Relaxed structures from a DFT study of Ti on Ga's site at the threading edge (a-type) dislocation in GaN (P63mc)

They can include metastable forms and reference structures, such as a clean host or a free molecule. Learned potentials proposed many of the starting structures, and made any amorphous part.

The defect in the dipole's cell (Ga339N340Ti, charge -1), relaxed in r2SCAN:
680
Lattice="27.1075 0 -0.0001 1.6682 27.6389 -0.0003 0 0 10.3674" pbc="T T T"
Ga 19.423 0.188 0.001
Ga 16.03 0.358 0.006
Ga 12.639 0.551 0.003
Ga 5.888 0.69 0
Ga 9.253 0.706 0.001
Ga 17.802 2.958 -0.001
Ga 14.444 3.119 0
Ga 11.037 3.325 -0.001
Ga 7.579 3.466 0.001
Ga 21.161 8.386 0.001
Ga 24.294 8.399 0
Ga 18.04 8.458 0.001
Ga 27.407 8.503 0
Ga 14.962 8.604 0.001
Ga 3.339 8.709 0
Ga 19.65 11.204 0.003
Ga 22.717 11.156 0.001
Ga 25.78 11.229 0
Ga 16.626 11.362 0.002
Ga 13.636 11.559 -0.001
Ga 21.197 13.936 0.002
Ga 24.244 13.942 -0.001
Ga 18.2 14.117 0.003
Ga 15.217 14.323 0.001
Ga 12.234 14.531 0.001
Ga 19.762 16.833 0.007
Ga 16.801 17.087 0.004
Ga 13.796 17.268 0.004
Ga 7.654 17.412 -0.001
Ga 10.741 17.387 0.002
Ga 18.484 19.823 0.019
Ga 15.443 19.998 0.007
Ga 12.343 20.121 0.004
Ga 9.208 20.175 0.001
Ga 17.324 22.659 0.006
Ga 14.081 22.813 0.003
Ga 10.838 22.901 0
Ga 22.751 25.031 0.003
Ga 19.27 25.252 0.014
Ga 15.891 25.429 0.004
Ga 9.23 25.636 0
Ga 12.545 25.582 0.001
Ga 21.386 19.339 0.107
Ga 20.448 22.567 0.108
N 24.295 8.404 1.949
N 27.409 8.514 1.947
N 14.955 8.621 1.949
N 3.343 8.728 1.941
N 11.944 8.833 1.937
N 6.175 9.137 1.897
N 9.129 9.212 1.887
N 19.657 11.221 1.944
N 22.716 11.169 1.941
N 25.771 11.244 1.94
N 16.634 11.383 1.946
N 1.669 11.451 1.938
N 13.641 11.581 1.941
N 4.601 11.768 1.926
N 10.705 11.849 1.924
N 7.643 11.929 1.92
N 21.204 13.959 1.933
N 24.232 13.964 1.93
N 18.216 14.147 1.943
N 27.218 14.175 1.932
N 15.228 14.344 1.943
N 3.073 14.456 1.933
N 6.109 14.629 1.933
N 12.246 14.551 1.938
N 9.193 14.658 1.934
N 22.733 16.66 1.914
N 19.789 16.898 1.939
N 25.679 16.876 1.916
N 16.809 17.105 1.944
N 1.53 17.169 1.932
N 4.566 17.346 1.936
N 13.802 17.285 1.945
N 7.651 17.42 1.94
N 10.744 17.397 1.943
N 21.442 19.646 1.933
N 24.123 19.559 1.887
N 18.48 19.843 1.944
N 27.003 19.873 1.917
N 15.437 20.01 1.947
N 2.951 20.051 1.933
N 12.339 20.126 1.948
N 6.067 20.151 1.942
N 9.207 20.177 1.947
N 24.799 22.4 1.9
N 28.157 22.655 1.936
N 4.338 22.816 1.947
N 22.772 0.148 1.965
N 19.426 0.158 1.969
N 16.033 0.325 1.97
N 26.174 0.294 1.96
N 2.482 0.489 1.961
N 12.636 0.524 1.968
N 5.886 0.669 1.968
N 9.249 0.688 1.971
N 17.803 2.937 1.965
N 21.114 2.875 1.962
N 24.429 2.907 1.961
N 0.693 3.041 1.962
N 14.443 3.093 1.966
N 4.112 3.24 1.967
N 11.035 3.295 1.97
N 7.576 3.456 1.982
N 19.51 5.638 1.959
N 22.759 5.616 1.958
N 16.247 5.736 1.961
N 26.03 5.676 1.959
N 2.246 5.825 1.963
N 12.934 5.907 1.965
N 5.662 6.095 1.975
N 9.519 6.184 1.974
N 21.161 8.391 1.95
N 18.039 8.467 1.951
N 20.653 22.419 1.954
N 17.332 22.643 1.952
N 14.073 22.804 1.956
N 7.594 22.897 1.952
N 10.834 22.892 1.955
N 22.763 24.993 1.976
N 19.28 25.198 1.976
N 26.226 25.178 1.954
N 2.539 25.392 1.953
N 15.883 25.404 1.965
N 5.905 25.556 1.958
N 9.227 25.619 1.962
N 12.539 25.565 1.963
Ti 23.272 21.186 2.494
Ga 19.447 2.01 2.593
Ga 22.771 2 2.59
Ga 26.139 2.132 2.59
Ga 16.09 2.161 2.596
Ga 2.438 2.324 2.594
Ga 12.7 2.362 2.597
Ga 5.874 2.523 2.599
Ga 9.282 2.545 2.599
Ga 21.127 4.718 2.592
Ga 24.404 4.749 2.591
Ga 17.856 4.78 2.593
Ga 0.616 4.875 2.592
Ga 14.549 4.928 2.593
Ga 4.006 5.071 2.599
Ga 11.161 5.132 2.597
Ga 7.558 5.315 2.638
Ga 19.577 7.48 2.595
Ga 22.732 7.457 2.594
Ga 25.889 7.514 2.594
Ga 1.906 7.648 2.596
Ga 16.443 7.577 2.595
Ga 13.355 7.729 2.595
Ga 4.942 7.861 2.598
Ga 10.359 7.936 2.593
Ga 21.172 10.227 2.595
Ga 24.264 10.239 2.594
Ga 18.098 10.308 2.596
Ga 27.335 10.351 2.593
Ga 15.07 10.467 2.595
Ga 3.24 10.568 2.59
Ga 12.078 10.671 2.59
Ga 6.161 10.935 2.591
Ga 9.159 10.993 2.588
Ga 22.718 12.994 2.593
Ga 19.661 13.052 2.596
Ga 25.779 13.071 2.59
Ga 16.663 13.229 2.595
Ga 1.672 13.291 2.587
Ga 13.674 13.425 2.592
Ga 4.635 13.583 2.59
Ga 7.659 13.727 2.591
Ga 10.696 13.657 2.592
Ga 21.194 15.772 2.594
Ga 24.259 15.772 2.59
Ga 18.238 15.993 2.6
Ga 27.238 16.007 2.581
Ga 15.254 16.19 2.594
Ga 3.095 16.285 2.587
Ga 6.126 16.448 2.59
Ga 12.247 16.379 2.594
Ga 9.194 16.476 2.592
Ga 22.719 18.426 2.607
Ga 25.656 18.691 2.573
Ga 19.893 18.754 2.628
Ga 1.476 19.006 2.58
Ga 16.91 18.952 2.598
Ga 13.86 19.121 2.595
Ga 4.533 19.175 2.586
Ga 7.644 19.248 2.59
Ga 10.763 19.227 2.592
Ga 18.937 21.643 2.604
Ga 26.571 21.665 2.563
Ga 15.662 21.836 2.592
Ga 2.74 21.872 2.574
Ga 5.987 21.981 2.584
Ga 9.214 22.009 2.588
Ga 12.433 21.958 2.59
Ga 20.954 24.185 2.624
Ga 24.55 24.233 2.576
Ga 17.527 24.459 2.596
Ga 27.992 24.474 2.576
Ga 4.258 24.646 2.583
Ga 14.177 24.636 2.592
Ga 7.579 24.732 2.588
Ga 10.872 24.728 2.591
Ga 22.759 26.872 2.591
Ga 19.36 27.026 2.602
Ga 26.169 27.02 2.583
Ga 2.482 27.223 2.587
Ga 15.961 27.235 2.595
Ga 5.884 27.395 2.59
Ga 12.582 27.407 2.593
Ga 9.239 27.464 2.592
Ga 7.674 8.437 2.719
N 23.75 21.189 4.226
N 24.404 4.768 4.55
N 19.58 7.478 4.543
N 22.732 7.458 4.542
N 25.884 7.514 4.539
N 1.892 7.643 4.535
N 16.453 7.569 4.541
N 13.379 7.714 4.534
N 4.915 7.839 4.527
N 10.4 7.908 4.521
N 7.684 8.147 4.515
N 21.172 10.216 4.537
N 24.268 10.229 4.535
N 18.094 10.29 4.538
N 27.343 10.337 4.533
N 15.065 10.443 4.537
N 3.254 10.547 4.53
N 12.072 10.649 4.529
N 6.181 10.889 4.51
N 9.149 10.953 4.505
N 19.652 13.029 4.533
N 22.72 12.98 4.529
N 25.788 13.059 4.527
N 16.648 13.199 4.536
N 1.694 13.265 4.527
N 13.657 13.398 4.534
N 4.656 13.556 4.523
N 10.682 13.633 4.524
N 7.663 13.705 4.519
N 21.185 15.748 4.519
N 24.249 15.772 4.515
N 18.217 15.95 4.537
N 27.256 15.979 4.519
N 15.235 16.159 4.537
N 3.112 16.261 4.526
N 6.134 16.43 4.528
N 12.232 16.357 4.534
N 9.19 16.46 4.531
N 22.655 18.474 4.509
N 19.834 18.677 4.543
N 25.665 18.654 4.491
N 16.87 18.914 4.538
N 1.485 18.982 4.521
N 13.84 19.102 4.541
N 4.539 19.163 4.531
N 7.643 19.24 4.536
N 10.754 19.217 4.539
N 18.783 21.639 4.539
N 26.646 21.68 4.53
N 2.76 21.877 4.536
N 5.991 21.987 4.542
N 9.21 22.013 4.545
N 12.417 21.961 4.548
N 24.565 24.269 4.547
N 28.001 24.513 4.542
N 4.262 24.671 4.547
N 19.446 2.033 4.558
N 22.775 2.025 4.555
N 16.092 2.185 4.558
N 26.143 2.168 4.552
N 2.442 2.362 4.556
N 12.698 2.394 4.561
N 5.877 2.549 4.567
N 9.279 2.569 4.569
N 21.129 4.732 4.551
N 17.859 4.795 4.552
N 0.613 4.9 4.551
N 14.556 4.946 4.553
N 4.004 5.101 4.561
N 11.167 5.157 4.561
N 7.567 5.328 4.594
N 15.617 21.838 4.551
N 20.978 24.172 4.579
N 17.52 24.497 4.56
N 10.869 24.746 4.553
N 14.17 24.66 4.556
N 7.58 24.751 4.55
N 22.761 26.895 4.564
N 19.366 27.04 4.565
N 26.177 27.062 4.55
N 2.489 27.264 4.55
N 15.956 27.272 4.559
N 5.889 27.426 4.555
N 12.577 27.435 4.56
N 9.239 27.488 4.558
Ga 24.091 19.513 5.136
Ga 24.888 22.43 5.143
Ga 19.42 0.172 5.183
Ga 22.768 0.167 5.179
Ga 16.042 0.336 5.186
Ga 26.175 0.329 5.179
Ga 2.485 0.524 5.182
Ga 12.64 0.551 5.186
Ga 5.888 0.691 5.183
Ga 9.253 0.707 5.185
Ga 21.112 2.889 5.181
Ga 24.428 2.928 5.18
Ga 17.803 2.953 5.183
Ga 0.692 3.071 5.181
Ga 14.448 3.113 5.183
Ga 4.113 3.273 5.182
Ga 11.038 3.325 5.183
Ga 7.579 3.466 5.184
Ga 19.511 5.644 5.182
Ga 22.757 5.624 5.181
Ga 16.254 5.742 5.179
Ga 26.025 5.687 5.179
Ga 2.24 5.839 5.176
Ga 12.944 5.914 5.174
Ga 5.666 6.117 5.173
Ga 9.516 6.217 5.17
Ga 21.161 8.387 5.184
Ga 24.293 8.4 5.184
Ga 18.041 8.458 5.185
Ga 27.406 8.505 5.184
Ga 14.963 8.603 5.184
Ga 3.339 8.709 5.184
Ga 11.959 8.809 5.181
Ga 6.214 9.081 5.166
Ga 9.109 9.158 5.159
Ga 19.652 11.209 5.186
Ga 22.716 11.162 5.185
Ga 25.776 11.236 5.183
Ga 1.681 11.432 5.181
Ga 16.627 11.363 5.185
Ga 13.636 11.558 5.182
Ga 4.625 11.74 5.177
Ga 10.691 11.821 5.178
Ga 7.649 11.905 5.176
Ga 21.197 13.953 5.185
Ga 24.231 13.966 5.18
Ga 18.204 14.125 5.185
Ga 27.234 14.155 5.179
Ga 15.217 14.321 5.184
Ga 3.093 14.433 5.179
Ga 12.234 14.531 5.184
Ga 6.121 14.613 5.18
Ga 9.191 14.643 5.182
Ga 22.7 16.698 5.171
Ga 19.776 16.883 5.19
Ga 25.686 16.854 5.175
Ga 1.54 17.148 5.174
Ga 16.801 17.083 5.186
Ga 4.573 17.333 5.18
Ga 13.795 17.267 5.187
Ga 7.653 17.411 5.183
Ga 10.74 17.386 5.185
Ga 18.46 19.829 5.181
Ga 21.326 19.795 5.222
Ga 26.994 19.854 5.165
Ga 2.946 20.044 5.176
Ga 15.432 20.002 5.188
Ga 6.065 20.15 5.181
Ga 12.338 20.122 5.187
Ga 9.206 20.175 5.184
Ga 20.662 22.193 5.24
Ga 17.309 22.656 5.191
Ga 28.182 22.679 5.168
Ga 4.342 22.831 5.176
Ga 14.066 22.815 5.186
Ga 7.595 22.908 5.181
Ga 10.833 22.902 5.184
Ga 22.728 24.997 5.184
Ga 19.312 25.163 5.195
Ga 26.227 25.217 5.175
Ga 2.539 25.427 5.177
Ga 15.894 25.428 5.187
Ga 5.906 25.579 5.18
Ga 9.229 25.637 5.183
Ga 12.544 25.584 5.185
N 24.127 19.527 7.047
N 22.77 0.149 7.148
N 26.172 0.293 7.144
N 2.482 0.489 7.145
N 17.802 2.94 7.148
N 21.115 2.877 7.145
N 24.429 2.907 7.145
N 0.692 3.04 7.146
N 14.44 3.096 7.149
N 19.51 5.639 7.143
N 22.759 5.617 7.141
N 16.247 5.737 7.145
N 26.03 5.675 7.142
N 2.246 5.824 7.147
N 12.933 5.909 7.148
N 21.161 8.39 7.134
N 24.295 8.403 7.132
N 18.039 8.467 7.135
N 27.41 8.513 7.13
N 14.954 8.621 7.133
N 3.343 8.728 7.125
N 11.944 8.833 7.12
N 6.175 9.137 7.08
N 9.129 9.212 7.071
N 19.656 11.218 7.128
N 22.716 11.167 7.125
N 25.772 11.241 7.122
N 16.633 11.383 7.13
N 1.669 11.45 7.122
N 13.64 11.581 7.125
N 4.601 11.767 7.11
N 10.705 11.849 7.108
N 7.643 11.929 7.104
N 21.201 13.953 7.118
N 24.235 13.956 7.111
N 18.215 14.146 7.127
N 27.22 14.173 7.117
N 15.227 14.344 7.128
N 3.074 14.455 7.117
N 6.11 14.629 7.116
N 12.245 14.551 7.122
N 9.193 14.658 7.118
N 22.732 16.627 7.084
N 19.789 16.898 7.128
N 25.685 16.871 7.105
N 16.807 17.107 7.129
N 1.533 17.167 7.114
N 4.567 17.346 7.12
N 13.8 17.284 7.128
N 7.652 17.42 7.124
N 10.743 17.397 7.126
N 18.475 19.853 7.127
N 27.013 19.869 7.1
N 15.433 20.009 7.132
N 2.954 20.051 7.117
N 12.338 20.127 7.133
N 6.068 20.152 7.126
N 9.207 20.177 7.131
N 24.755 22.384 7.105
N 28.151 22.654 7.126
N 4.336 22.816 7.132
N 14.064 22.806 7.143
N 7.592 22.897 7.137
N 10.831 22.893 7.14
N 26.219 25.172 7.14
N 2.537 25.391 7.138
N 15.879 25.409 7.149
N 5.904 25.555 7.142
N 9.226 25.619 7.146
N 12.537 25.566 7.147
N 19.424 0.166 7.153
N 16.026 0.336 7.151
N 12.634 0.526 7.151
N 5.886 0.669 7.152
N 9.248 0.689 7.155
N 4.111 3.239 7.151
N 11.034 3.296 7.154
N 7.576 3.457 7.166
N 5.662 6.095 7.159
N 9.518 6.185 7.157
N 21.466 19.662 7.177
N 20.57 22.469 7.152
N 17.31 22.648 7.151
N 22.745 25.002 7.159
N 19.264 25.223 7.156
Ga 22.721 18.405 7.712
Ga 25.652 18.694 7.749
Ga 18.946 21.667 7.741
Ga 26.559 21.657 7.74
Ga 24.519 24.221 7.747
Ga 19.447 2.015 7.775
Ga 22.771 2.001 7.772
Ga 26.138 2.131 7.774
Ga 16.087 2.168 7.777
Ga 2.438 2.324 7.778
Ga 12.698 2.364 7.78
Ga 5.874 2.522 7.782
Ga 9.281 2.546 7.783
Ga 21.128 4.719 7.775
Ga 24.404 4.749 7.775
Ga 17.856 4.782 7.776
Ga 0.616 4.874 7.776
Ga 14.547 4.931 7.776
Ga 4.006 5.071 7.783
Ga 11.161 5.133 7.781
Ga 7.557 5.315 7.821
Ga 19.576 7.481 7.778
Ga 22.733 7.457 7.777
Ga 25.889 7.513 7.777
Ga 1.907 7.647 7.779
Ga 16.442 7.577 7.779
Ga 13.354 7.73 7.779
Ga 4.942 7.86 7.782
Ga 10.359 7.937 7.777
Ga 21.172 10.226 7.778
Ga 24.265 10.238 7.777
Ga 18.097 10.307 7.779
Ga 27.336 10.349 7.776
Ga 15.07 10.467 7.778
Ga 3.241 10.567 7.774
Ga 12.078 10.671 7.774
Ga 6.161 10.935 7.775
Ga 9.159 10.993 7.772
Ga 19.659 13.049 7.777
Ga 22.718 12.992 7.773
Ga 25.781 13.067 7.771
Ga 16.662 13.229 7.777
Ga 1.674 13.289 7.771
Ga 13.673 13.425 7.775
Ga 4.636 13.583 7.774
Ga 7.659 13.727 7.775
Ga 10.695 13.657 7.776
Ga 21.193 15.768 7.771
Ga 24.262 15.764 7.763
Ga 18.238 15.994 7.772
Ga 27.242 16.005 7.766
Ga 15.254 16.191 7.776
Ga 3.097 16.285 7.77
Ga 6.127 16.447 7.774
Ga 12.246 16.378 7.777
Ga 9.194 16.476 7.776
Ga 19.915 18.767 7.756
Ga 1.48 19.004 7.763
Ga 16.916 18.957 7.774
Ga 13.859 19.12 7.776
Ga 4.535 19.176 7.77
Ga 7.644 19.248 7.773
Ga 10.763 19.227 7.776
Ga 23.287 21.112 7.792
Ga 15.654 21.838 7.768
Ga 2.736 21.87 7.761
Ga 5.986 21.981 7.768
Ga 9.213 22.009 7.773
Ga 12.43 21.958 7.774
Ga 20.924 24.192 7.752
Ga 17.528 24.466 7.766
Ga 27.985 24.474 7.761
Ga 4.256 24.645 7.767
Ga 14.176 24.637 7.773
Ga 7.579 24.732 7.772
Ga 10.872 24.729 7.774
Ga 22.754 26.875 7.768
Ga 19.352 27.041 7.769
Ga 26.165 27.015 7.767
Ga 2.481 27.222 7.771
Ga 15.959 27.239 7.777
Ga 5.884 27.395 7.774
Ga 12.581 27.408 7.777
Ga 9.239 27.464 7.776
Ga 7.675 8.436 7.903
N 22.75 18.368 9.65
N 19.446 2.042 9.741
N 22.776 2.03 9.738
N 16.087 2.198 9.741
N 26.143 2.167 9.736
N 2.442 2.36 9.74
N 12.697 2.395 9.745
N 21.129 4.735 9.734
N 17.858 4.798 9.735
N 24.405 4.769 9.733
N 0.614 4.9 9.735
N 14.554 4.949 9.737
N 4.004 5.1 9.745
N 11.166 5.157 9.745
N 19.58 7.479 9.726
N 22.732 7.458 9.725
N 25.885 7.513 9.723
N 1.894 7.641 9.718
N 16.452 7.57 9.724
N 13.378 7.715 9.718
N 4.916 7.839 9.711
N 10.4 7.908 9.705
N 7.684 8.147 9.699
N 21.172 10.214 9.721
N 24.27 10.227 9.719
N 18.092 10.289 9.722
N 27.346 10.333 9.717
N 15.064 10.444 9.72
N 3.254 10.548 9.714
N 12.072 10.65 9.713
N 6.181 10.889 9.694
N 9.149 10.954 9.688
N 19.649 13.024 9.716
N 22.723 12.973 9.712
N 25.799 13.047 9.709
N 16.645 13.198 9.719
N 1.695 13.267 9.711
N 13.658 13.4 9.718
N 4.656 13.556 9.707
N 10.683 13.633 9.708
N 7.663 13.705 9.703
N 21.19 15.734 9.705
N 24.278 15.738 9.694
N 18.209 15.945 9.714
N 27.258 15.984 9.704
N 15.237 16.164 9.721
N 3.113 16.263 9.709
N 6.134 16.431 9.712
N 12.233 16.358 9.718
N 9.19 16.461 9.714
N 19.829 18.66 9.701
N 25.653 18.673 9.681
N 16.898 18.928 9.723
N 1.48 18.985 9.706
N 13.851 19.104 9.725
N 4.537 19.164 9.715
N 7.643 19.241 9.72
N 10.759 19.217 9.723
N 23.375 21.238 9.712
N 18.903 21.639 9.734
N 26.583 21.675 9.706
N 15.652 21.835 9.734
N 2.741 21.877 9.722
N 5.986 21.987 9.726
N 9.212 22.014 9.73
N 12.43 21.961 9.733
N 20.958 24.275 9.744
N 24.546 24.282 9.722
N 17.527 24.497 9.741
N 27.991 24.509 9.726
N 4.259 24.67 9.73
N 10.871 24.745 9.737
N 14.174 24.657 9.739
N 7.58 24.75 9.734
N 22.76 26.912 9.746
N 19.356 27.083 9.742
N 26.175 27.061 9.734
N 2.486 27.261 9.734
N 15.957 27.272 9.743
N 5.888 27.424 9.739
N 12.578 27.433 9.744
N 9.239 27.487 9.742
N 5.877 2.548 9.751
N 9.279 2.569 9.753
N 7.567 5.328 9.778
Ga 6.214 9.081 10.35
Ga 9.109 9.158 10.343
Ga 24.081 19.545 10.307
Ga 26.988 19.861 10.347
Ga 24.787 22.424 10.299
Ga 28.146 22.672 10.346
Ga 22.771 0.174 10.362
Ga 26.173 0.328 10.362
Ga 2.483 0.522 10.365
Ga 21.114 2.893 10.365
Ga 24.43 2.93 10.364
Ga 0.692 3.071 10.364
Ga 4.113 3.272 10.366
Ga 19.511 5.646 10.365
Ga 22.758 5.625 10.365
Ga 16.253 5.744 10.363
Ga 26.026 5.687 10.363
Ga 2.24 5.838 10.36
Ga 12.943 5.916 10.358
Ga 5.666 6.116 10.357
Ga 9.516 6.218 10.353
Ga 11.958 8.811 10.365
Ga 1.681 11.433 10.364
Ga 4.625 11.74 10.361
Ga 10.691 11.822 10.362
Ga 7.649 11.906 10.36
Ga 27.235 14.157 10.361
Ga 3.094 14.434 10.362
Ga 6.121 14.614 10.364
Ga 9.191 14.644 10.366
Ga 22.737 16.62 10.363
Ga 25.686 16.862 10.352
Ga 1.541 17.15 10.359
Ga 4.574 17.334 10.364
Ga 2.942 20.045 10.36
Ga 6.065 20.15 10.365
Ga 4.333 22.83 10.359
Ga 7.594 22.908 10.365
Ga 26.218 25.212 10.353
Ga 2.534 25.422 10.36
Ga 5.905 25.578 10.364
